Simulation summary

* PoSbBr (P3m1), Ta substituting for Po, 1 in 9: GGA-PBEsol (remark: doubtful: the moment doesn't fit the electron count, so bands are partly filled on this k-mesh) calculated maximum bandgap in the neighbourhood of the Fermi energy 0.296 eV, calculated E_gap (HOMO-LUMO) 0.000 eV